At the hybrid DFT (HSE06) level, PaRhSbH (P3m1) shows a calculated energy gap of 0.6 eV. According to hybrid DFT (HSE06), Ca2Cd3O5 (C2/m) has a calculated energy gap of 2.3 eV. According to r²SCAN+rVV10, Cl1 H2 Sc1 (#166) has a calculated energy gap of 0.3 eV. According to hybrid DFT (HSE06), CsTlSnS3 (P-1) has a calculated energy gap of 2.7 eV.